First-principles data

When BeCd$_3$Te$_4$ in P$\bar{4}$3m, no. 215 is calculated with DD-RSH-CAM with spin-orbit coupling, the theoretical excess of the least direct gap over the band gap by DD-RSH-CAM is 0.00 eV. We ran DFT-HSE06 on silicon monotelluride in R3m, no. 160 and found that its complexity factor of the holes in HSE06 is 8.3, its hole mass in HSE06, in the lightest direction is 0.10 mₑ, its hole mass in HSE06, in the heaviest direction is 0.13 mₑ, its least vertical distance from the holes' band to the next, near its edge, in HSE06 is 2.27 eV, its assured complexity factor of the holes in HSE06 is 8.3 and its assured density-of-states mass of the holes in HSE06 is 0.44 mₑ. When BiAl7C32N16H32Br24 in C2 is calculated with r2SCAN+D4, the formation energy is -0.37 eV/atom. We ran DFT-HSE06 on Nb$_8$PdCo$_7$La$_8$Ca$_8$O$_{48}$ in P1, no. 1 (remark: the magnetic order is undecided) and found that its largest atomic moment is 2.63 μB and its magnetisation is 0.04 T. We ran DFT-r2SCAN on Zr$_2$Sc$_2$N$_3$ in C2/m, no. 12 and found that its volume is 13.5 Å³/atom. When Bi$_3$SbO$_7$ in P$\bar{1}$, no. 2 is calculated with a symmetry test for polarity (on r2SCAN's structure), the ideal switching field is 0 MV/cm. We ran a hydrogen-like model (on r2SCAN+rVV10's band mass) on the Cu interstitial in Cd$_5$TeSe$_4$ in P3m1, no. 156 (remark: a hydrogen-like estimate) and found that its defect's donor level, below the conduction-band bottom is 0.02 eV and its defect's deepest level, from the nearer band edge is 0.02 eV. When As$_4$SeS$_2$ in R$\bar{3}$m, no. 166 is calculated with r2SCAN+D4, the shear modulus is 21 GPa and the Young's modulus is 52 GPa.